PBEsol on HSE06 geometries gives manganese at the gallium position neighboring zinc at the gallium position in wurtzite GaN (space group P63mc) (charge 0, spin 3/2, about Cs symmetry, nucleus: Ga with 4 N at 1.93 to 1.97 Å, 3.17 Å from the atom with the most spin, mean of 2 alike) (remark: the isotropic part lacks core polarization) an isotropic hf interaction constant a of ⁶⁹Ga of 36.6 MHz and a dipolar hyperfine coupling T(⁶⁹Ga) (A∥ = A_iso + 2T) of 2.45 MHz.
PBEsol on HSE06 geometries predicts that iridium at the gallium position in cubic GaAs (charge 0, spin 1, about Cs symmetry, nucleus: Ga with 4 As at 2.45 to 2.47 Å, 4.04 Å from the atom with the most spin, mean of 3 alike) (remark: the ground state is unsure; the isotropic part lacks core polarization) has an isotropic hf interaction constant a of ⁶⁹Ga of 88.0 MHz and a dipolar hyperfine coupling T(⁶⁹Ga) (A∥ = A_iso + 2T) of 2.92 MHz.
HSE06 hybrid DFT predicts that lithium at the gallium position in monoclinic Ga2O3 (charge -1, spin 1/2, on the Ga site with 4 O at a mean 1.84 Å, about Cs symmetry, nucleus: Ga with 6 O at 1.84 to 2.13 Å, 4.3 Å from the atom with the most spin, mean of 2 alike) (remark: the isotropic part lacks core polarization) has an isotropic hf interaction constant a of ⁶⁹Ga of -3.25 MHz and a dipolar hyperfine coupling T(⁶⁹Ga) (A∥ = A_iso + 2T) of 0.22 MHz.